Task: estimate the MACE-MPA-0 (machine-learned potential) result for cubic GeSiO₃ in Pm3̄m.
Answer: formation energy -1.82 eV per atom

Task: estimate the GGA-PBEsol result for tetragonal Sr₂ScNbO₆ in P4/mmm.
Answer: formation energy -3.19 eV per atom

Task: estimate the r²SCAN result for rhombohedral Y₂Sc₂InN₅ in R3m (remark: doubtful: it includes the strain energy of another functional's geometry).
Answer: formation energy -1.64 eV per atom

Task: estimate the LDA result for monoclinic Pb₂Si₃ in C2/m (remark: doubtful: it includes the strain energy of another functional's geometry).
Answer: formation energy 0.35 eV per atom

Q: What does PET-OMat-S+D3(BJ) (machine-learned potential) give for trigonal Ga₄Se₃S in P3m1?
A: The formation energy is -0.59 eV per atom.

Task: estimate the GGA-PBEsol result for Heusler TmAu₂In in Fm3̄m.
Answer: formation energy -0.66 eV per atom

Q: What does r²SCAN give for LiNbO3-type ZnGeO3 in R3c?
A: The formation energy is -1.73 eV per atom.

Task: estimate the GGA-PBE result for hexagonal titanium monoaluminide in P6̄m2.
Answer: formation energy -0.26 eV per atom
Experimentally, TiAl (L10 (γ), P4/mmm) has a formation enthalpy of -75.3 kJ/mol (298 K).

Task: estimate the GGA-PBE result for Al4P3N in P-43m.
Answer: formation energy -0.65 eV per atom

Task: estimate the GGA-PBEsol result for tetragonal Sc₂Al₂As₃N in I4/mmm.
Answer: formation energy -0.85 eV per atom

Task: estimate the GGA-PBEsol result for cubic BaSrFeBiO₆ in F4̄3m.
Answer: formation energy -1.96 eV per atom

Q: What does MACE-MPA-0 (machine-learned potential) give for orthorhombic WSnSi in Cmcm?
A: The formation energy is 0.27 eV per atom.

Q: What does PET-OMat-S (machine-learned potential) give for orthorhombic CoNiGeSi in Pmm2?
A: The formation energy is -0.28 eV per atom.

Q: What does revPBE give for tetragonal Mg₃PdNi₈ in P4̄m2 (remark: doubtful: it includes the strain energy of another functional's geometry)?
A: The formation energy is -0.13 eV per atom.

Task: estimate the LDA result for monoclinic Ta₃IrO₈ in P2/m.
Answer: formation energy -2.65 eV per atom

Task: estimate the revTPSS result for Ge2ZrTiO6 in P4mm (remark: doubtful: it includes the strain energy of another functional's geometry).
Answer: formation energy -2.21 eV per atom